DFT results

When the reaction H2S(g) → S(surface) + H2(g) on copper (111) surface, bare before adsorption, with 6.1 × 10¹⁴ S atoms/cm² adsorbed (A = 0.66 nm² per surface cell) is calculated with r²SCAN+rVV10 (remark: this method missed its lab check), the average reaction energy from zero to this coverage is -1.38 eV.
We ran RPBE on Si on Ni's site paired with one Ni vacancy in Ni3Si (space group Pm-3m) (remark: the same calculation in r2SCAN missed its lab check on diffusion in compounds; uses lower magnetic states in which it wasn't relaxed) and found that its E$_{mig}$ is 0.95 eV and its sum of defect formation energy and migration barrier, stoichiometric crystal at 300 °C is 3.19 eV.
We ran r²SCAN+rVV10//rev-vdW-DF2 on the CHNH$_2$ adsorbate on an ε-TaN(10$\bar{1}$1) slab with N termination (remark: the same calculation in rev-vdW-DF2 missed its lab check) and found that its formation energy E$_f$ with respect to gaseous CH$_4$, NH$_3$ and H$_2$ is -0.15 eV.
We ran r2SCAN on an O atom (bonded to 1 In, 1 Ga and 2 Zn at 1.84 to 2.64 Å) in amorphous 2:1:1 indium-gallium-zinc oxide (quenched sample no. 4, free of defects) (remark: such values missed their lab check; a learned potential made the glass) and found that its ¹⁷O quadrupole coupling C_Q (eQV_zz/h) is -4.23 MHz and its quadrupolar asymmetry parameter η$_Q$ is 0.28.
We ran RPBE//rev-vdW-DF2 on the surface reaction HCl* + O* → OH* + Cl* on the Si-terminated tetragonal WSi$_2$(112) surface (remark: not checked against measurements; the surface itself rearranges) and found that its reaction energy with each species adsorbed separately is -1.90 eV.
When a surface Ti atom (bonded to 6 Si, and to N of the adsorbate; 0.1 Å below the adsorbate-free surface's top heavy atom) beside intact adsorbed N2 on TiSi$_2$(001) (Strukturbericht C54, clean surface) (surface coverage 0.64 nm⁻²) is calculated with PBEsol ΔSCF on r²SCAN+rVV10 geometries (remark: its lab check passed, but had no case like this; the thin slab distorts; the surface is metastable, as it has a lower form; its calibration, in a metal, may not carry over; a bond of the surface opens), the Ti 2p3/2 BE (vs. E$_F$, one-point calibration to experiment) is 453.79 eV.
When the aqueous conversion of [Hf(C4H4O6)(H2O)6]²⁺ (square antiprismatic, singlet, ligand bound by 1 alcohol O and 1 carboxyl O, protonated at alcohol O and carboxyl O) to [Hf(C4H4O6)(H2O)5]²⁺ (dodecahedral, singlet, ligand bound by 1 alcohol OH and 2 carboxyl O, protonated at alcohol O and coordinated alcohol O) (balanced by liquid water; ligand, in any protonation state: L-tartrate) is calculated with PBE0-D3(BJ)/SMD//B3LYP-D4 with no outer waters (remark: not checked against measurements), the standard Gibbs energy change at 25 °C is 2.0 kJ/mol.
When the gas-phase reaction CH3CH2C(O)CHCHCCH → CHCCHCHCO + C2H5 is calculated with ωB97M(2)//PBE0-D3(BJ), the ΔH_298K of reaction is 325.0 kJ/mol.
We ran r²SCAN+rVV10 + SOC on Hf-substitutional Cr in freestanding ML 1T-HfS$_2$ (remark: depends on the cell's size; such values missed their lab check) and found that its trap level E$_t$ − E$_v$ (2+/+) is -0.52 eV, its trap depth E$_c$ − E$_t$ (2+/+) is 2.08 eV and its absolute (+2/+1) transition level (vacuum level = 0) is -7.16 eV.
We ran ωB97M-V//ωB97X-D3(BJ) on the gas-phase dissociation Ru(iPrCp) → Ru + iPrCp (remark: not checked against measurements; an atom's spin-orbit lowering may be too small) and found that its bond strength (BDE, 0 K) is 3.30 eV.
When Al on Si's site next to Te on Si's site in diamond cubic Si (space group Fd-3m) (charge +1, atom: Si with 3 Si at 2.34 to 2.35 Å and 1 Te at 2.60 Å, 2.6 Å from the defect) is calculated with r²SCAN ΔSCF (remark: such values missed their lab check; one k-point can split like atoms by about 0.3 eV; the frozen core may make Si's shifts 10 to 20% too large), the Si 2p core-level shift (CLS) referenced to the ideal bulk crystal is 0.97 eV, the initial-state term of ΔE$_B$(Si 2p) (defective minus perfect crystal) is 1.03 eV and the final-state term of the Si 2p CLS (referenced to the defect-free bulk) is -0.06 eV.
When an O atom (bonded to C and Si, and to Hf of the surface; one of 2 alike) of intact adsorbed Si(OEt)4 on amorphous HfO$_2$ with a surface OH density of 6.7 nm⁻² (surface coverage 0.84 nm⁻²) is calculated with HSE06 ΔSCF on r²SCAN+rVV10 geometries (remark: not checked against measurements; one small patch, and a learned potential made the glass; a bond of the surface opens), the ΔE$_B$(O 1s) relative to O bound to C and Si in gaseous Si(OC₂H₅)₄ is -0.26 eV.
When BF$_2$_ads on rhodium (211) is calculated with optB88-vdW//rev-vdW-DF2 (remark: the same calculation in rev-vdW-DF2 missed its lab check), the formation energy E$_f$ with respect to gaseous HF, BH$_3$ and H$_2$ is -3.75 eV.
When the reaction Ir(CH2CHCH2)(CO)3* + O* → Ir(CH2CCH2)(CO)3* + OH* on Ir(111) is calculated with harmonic transition-state theory on r²SCAN+rVV10//rev-vdW-DF2 (remark: the same calculation in rev-vdW-DF2 missed its lab check on barriers; a bond is so stretched that an adsorbate may be little more than its pieces; a ligand is bound by another atom than usual; the barrier may be far too high, as the path may not begin at the reactant's lowest pose), the log₁₀(k$_1$/s⁻¹), forward step, per site with θ = 1 for each adsorbed reactant, T = 200 °C is -2.2, the log₁₀(k$_1$/s⁻¹), forward step, per site with θ = 1 for each adsorbed reactant, T = 300 °C is 0.5 and the log₁₀(k$_1$/s⁻¹), forward step, per site with θ = 1 for each adsorbed reactant, T = 400 °C is 2.4.
When a Cl atom (bonded to Al of the surface) of reacted SnCl4 (split into Cl3Sn (on Al and O) and Cl (on Al)) on pristine α-Al$_2$O$_3$(0001) (surface coverage 0.73 nm⁻²) is calculated with r²SCAN+rVV10 (remark: other products may be lower), the length of the Cl-Al bond to the substrate is 2.14 Å and the height along the surface normal, measured from the adsorbate-free slab's topmost heavy atom is 2.6 Å.
When the aqueous conversion of [Mn(HO2)2(H2O2)(OH)(H2O)2] (octahedral, quintet, ligand bound by 2 O and 1 OH, protonated at O ×3 and coordinated O) to [Mn(HO2)3(H2O)3] (octahedral, quintet, ligand bound by 3 O, protonated at O ×3) (balanced by liquid water; ligand, in any protonation state: peroxide) is calculated with LC-ωPBE-D3(BJ)/SMD//B3LYP-D4 with no outer waters (remark: not checked against measurements), the standard Gibbs energy change at 25 °C is -2.6 kJ/mol.